Ba2CoO6Rh in I4/mmm, no. 139 was studied in r2SCAN+U, where its interband ε2 (3 eV) equals 4.2 and its interband ε2 (5 eV) equals 4.7.
C10H12N4O4 in P21 was studied in r2SCAN+rVV10, where its mean electron effective mass equals 10.00 electron masses.
Within HSE06, B2LaO6Sr in C2/c, no. 15 is found to have a computed band gap of 0.00 eV.
Within r2SCAN+U, TlAlVF6 in Imma is found to have a mean spins with what they induce (V) of 3 μB.
Within r2SCAN, Bi2Pd4Sr in P4_2/mnm, no. 136 is found to have a field gradient Vzz (Sr) of 1.53 ×10²¹ V/m², a field gradient's asymmetry (Sr) of 0.91, a quadrupole coupling size (Sr) of 11.3 MHz, a highest NQR line (Sr) of 1.74 MHz, a field gradient Vzz (Pd) of -1.95 ×10²¹ V/m² and a field gradient's asymmetry (Pd) of 0.31.
Cs2O6PtTl2 in C2/m, no. 12 was studied in r2SCAN, where its distance to the next valence band equals 0.01 eV.
Within r2SCAN+rVV10 shifted to the HSE06 gap, AuI2Na in R-3m, no. 166 is found to have a refractive index at 589 nm (across c) of 1.82 and a refractive index at 589 nm (along c) of 2.26.
PtY4 in I4/m, no. 87 was studied in r2SCAN, where its resistivity times mean free path along worst axis equals 47.7 ×10⁻¹⁶ Ω m².